First-principles data

r²SCAN gives Mn3Rh2Se8 (#12) an average volume of manganese atoms by Bader partitioning of 11.0 Å3, an average volume of rhodium atoms by Bader partitioning of 15.4 Å3 and an average volume of selenium atoms by Bader partitioning of 27.4 Å3.
r2SCAN with spin–orbit coupling gives CsTl2LaBr6 (#146) a valence-band spin-splitting energy of 9 meV, a valence-band spin-splitting strength α_v of 0.14 eV Å and a conduction-electron spin splitting of 74 meV.
r2SCAN shifted to the HSE06 gap predicts that La2YCuS5 (#62) has a zero-frequency electronic refractive index of 2.63, an optical dielectric constant of 6.94, a refractive index n (λ = 589 nm) of 2.87, a long-wavelength birefringence of 0.041, a Δn(589 nm) of 0.059 and a direct absorption edge (α = 1 μm⁻¹) of 2.23 eV.
r2SCAN+rVV10 predicts that Ba3SrTe4 (#65) has a dE_g/dP of -63.1 meV/GPa, a theoretical band gap volume deformation potential of 2.10 eV, a theoretical V(∂E_g^dir/∂V) of 2.10 eV and a bulk modulus of 33.3 GPa.
r²SCAN predicts that Ba3SrMg2Te2O12 (#160) has a m_h (∥ ab) of 2.1 m_e and a m_h* (∥ c) of 2.1 m_e.
r²SCAN predicts that the 121Sb Mössbauer spectrum of NiSbO4 (#109) has an isomer shift at Sb nuclei (InSb standard) of 7.90 mm/s, a Sb quadrupole coupling constant of 3.36 mm/s, a V_zz at the Sb nucleus of -7.66 ×10²¹ V/m² and a Sb-site field-gradient asymmetry parameter of 0.63.
r²SCAN predicts that La2Pt4GaAl3 (#115) has a ΔE_f of -1.17 eV per atom.
r²SCAN gives Hf2Ir2Sn (P4/mbm) a total DOS at the Fermi energy calculated with SOC of 0.16 per eV per atom.
r²SCAN predicts that KOCN (#46) has a ΔE_f of -1.08 eV per atom.
r2SCAN+rVV10 predicts that Li2CeThTe4 (P2/m) has an average net Bader charge per Li atom of 0.91 e, an average net Bader charge per Ce atom of 1.60 e, an average net Bader charge per Th atom of 1.90 e and an average net Bader charge per Te atom of -1.33 e.
r²SCAN gives ZrNb2Al4 (#139) a reflectance dip wavelength of 620 nm and a dip reflectance of 48 %.
r²SCAN gives Zr5CdPb3 (#193) a bulk elastic modulus of 105 GPa.
r²SCAN gives TaNbW2 (#123) a Fermi-level DOS projected onto Ta 5d orbitals (per eV per Ta atom) of 0.49, a Fermi-level DOS projected onto Nb 4d orbitals (per eV per Nb atom) of 0.49 and a Fermi-level DOS projected onto W 5d orbitals (per eV per W atom) of 0.67.
r²SCAN gives Pt5GaSn (#123) an unscreened Drude plasma frequency ħω_p of 4.48 eV, a smallest eigenvalue of the unscreened plasma frequency tensor of 4.22 eV, a lowest plasmon energy of 20.99 eV, a Q_LSP (−ε′/ε″) at 633 nm of 0.16, a solar absorptance α_s (opaque) of 39 % and a visible light transmission (VLT) through a 10 nm film of 18 %.
r2SCAN+U+rVV10 predicts that Rb3TlMn2Br9 (#164) has an average net Bader charge per Rb atom of 0.89 e, an average net Bader charge per Tl atom of 0.87 e, an average net Bader charge per Mn atom of 1.36 e and an average net Bader charge per Br atom of -0.69 e.
r²SCAN predicts that Sr5NbN4F2 (#38) has a V_zz at the Nb nucleus of 0.40 ×10²¹ V/m², a Nb-site field-gradient asymmetry parameter of 0.06, a Nb quadrupolar coupling constant C_Q (absolute value) of 3.11 MHz, a highest ν_NQR(Nb) of 0.519 MHz, a V_zz at the F nucleus of -1.63 ×10²¹ V/m² and a F-site field-gradient asymmetry parameter of 0.38.
r2SCAN+rVV10 predicts that K3SiS3 (#12) has a ΔE_f of -1.35 eV per atom.
r²SCAN predicts that CaMg11Ag (#12) has a real part of the dielectric function at 633 nm of -24 and an imaginary dielectric function ε_2(633 nm) of 15.
r²SCAN predicts that Sr2InN2 (#64) has a density of states at the Fermi energy of 0.38 per eV per atom.
r²SCAN gives VSnSb (#69) a largest local spin moment inside an integration sphere of 1.94 μB.
r²SCAN predicts that Pt4CuZnAl2 (#166) has an interband imaginary permittivity ε″ at 0.5 eV of 41, an interband imaginary permittivity ε″ at 0.75 eV of 19, an interband imaginary permittivity ε″ at 1 eV of 9.0, an interband imaginary permittivity ε″ at 1.25 eV of 7.6, an interband imaginary permittivity ε″ at 1.5 eV of 8.5 and an interband imaginary permittivity ε″ at 2 eV of 9.3.
r2SCAN+U predicts that Li2V18O39 (#12) has an average net Bader charge per Li atom of 0.92 e, an average net Bader charge per V atom of 2.23 e and an average net Bader charge per O atom of -1.08 e.
r²SCAN gives Na2SnIr2S6 (#12) a number of 5s electrons per tin atom in filled states of 1.3, an occupied Sn 5s band center relative to the valence band maximum of -7.33 eV, a number of 5p electrons per tin atom in filled states of 1.9, a number of 5d electrons per iridium atom in filled states of 7.6, an occupied Ir 5d band center relative to the valence band maximum of -2.39 eV and a number of 3p electrons per sulfur atom in filled states of 4.6.
r²SCAN predicts that K3Nb3O6(BO3)2 (#189) has a m_h (∥ ab) of 8.4 m_e and a m_h* (∥ c) of 3.5 m_e.